* orthorhombic dinickel silicide (Ni₂Si) (#62), Nb on the Ni site, most stable of the symmetry-inequivalent sites, chemical-potential limits from the pure elements or the onset of spontaneous vacancies, other compounds neglected: DFT-r2SCAN (remark: not checked against measurements) heat of solution of bulk niobium at the Ni-rich limit 1.00 eV, heat of solution of bulk niobium at the Si-rich limit 0.20 eV
* β-gallium sesquioxide, Li on the Ga site adjacent to S on the O site, charge +1, spin 1/2, on the Ga site with 4 O at a mean 1.84 Å and the O site with 3 Ga at a mean 1.91 Å, about C1 symmetry, nucleus: Ga with 5 O at 1.93 to 2.07 Å and 1 S at 2.38 Å, 2.38 Å from the atom with the most spin: DFT-HSE06 (remark: this charge is never the stable one; the isotropic part lacks core polarization) Fermi contact term for ⁶⁹Ga -52.8 MHz, ⁶⁹Ga anisotropic hyperfine parameter b (A∥ = a + 2b) -1.24 MHz
* (2×1)-reconstructed Ge(100) with one H on every dimer atom after H→Br exchange of 1.6 per nm², simulation cell with a 1.28 nm² cross-section parallel to the surface: RPBE//r2SCAN+rVV10 (remark: r2SCAN+rVV10 missed its lab check on level shifts) ΔE_vac vs. the unmodified surface (referenced to the potential deep in the slab) 0.53 eV
* ferroelectric orthorhombic hafnium(IV) oxide, Si on the Hf site, total magnetic moment 1 μB for q = -1 and 0 μB for q = -2: DFT-HSE06 (remark: such values missed their lab check) emission linewidth at 0 K for hole capture by the -2 charge state 0.61 eV
* vitreous GeSe, one H2 molecule, in the limiting constriction of one cell, whose centre lies 2.4 Å from the nearest atom of the undistorted network, shortest contact 2.49 Å for H···Se: transition-state theory on r2SCAN+rVV10 (remark: not checked against measurements; a learned potential made the glass; the top is approximate, as no saddle converged; uncertain by an order of magnitude or more; a real film may be far more permeable) log_10 of the 25 °C dilute-gas permeability through that cell, expressed in mol s⁻¹ m⁻¹ Pa⁻¹ -19.0, log_10 of the 200 °C dilute-gas permeability through that cell, expressed in mol s⁻¹ m⁻¹ Pa⁻¹ -16.8, log_10 of the 400 °C dilute-gas permeability through that cell, expressed in mol s⁻¹ m⁻¹ Pa⁻¹ -15.6
* amorphous Ga-Zn-O with Ga:Zn = 2:1, Ga atom (bonded to 4 O; 2.54 Å from the defect) at interstitial H (charge -1; as H on metal; nearest metals Ga at 1.6 Å, Ga at 2.5 Å, Zn at 2.6 Å, Ga at 2.9 Å and Ga at 3.1 Å): DFT-r2SCAN (remark: such values missed their lab check; a learned potential made the glass; usually not the lowest form at this charge) nuclear quadrupole coupling constant C_Q of ⁷¹Ga -15.0 MHz, asymmetry parameter η of the electric field gradient tensor 0.81
* NH₂ adsorbed on bare rutile-phase GeO₂(110), molecular adsorbate, areal density 0.93 nm⁻²: r2SCAN+rVV10 length of the shortest adsorbate-to-surface N-Ge bond 1.99 Å, maximum adsorption-induced N–H bond length change -0.003 Å
* bare tetragonal SrTiO3(001), TiO2-ended, ordered monolayer of the phosphonic acid C18H39O3P (R-PO(OH)2 → RPO3H* + H*, R = octadecyl, H* on a surface anion): BEEF-vdW on rev-vdW-DF2 geometries (remark: not checked against measurements; a small difference, which magnifies errors) energy change per molecule added on taking the packing density from 2.20 to 3.30 per nm² (negative if energy is released) -4.0 eV, energy change per molecule added on taking the packing density from 3.30 to 4.95 per nm² (negative if energy is released) -1.1 eV